Q: What does HSE06 ΔSCF on r2SCAN geometries give for the Al_Zn–Mg_Zn center in IGZO (InGaZnO₄) [P2/m, #10] (Ga and Zn ordered in rows, charge +1, atom: O with 1 Al at 1.79 Å, 1 Ga at 1.92 Å and 1 Mg at 2.00 Å, 1.8 Å from the defect) (remark: such values missed their lab check)?
A: The O 1s core-level shift relative to the same site in the perfect crystal is 0.61 eV and the O 1s binding energy minus its site-averaged value in the defect-free lattice is 0.67 eV.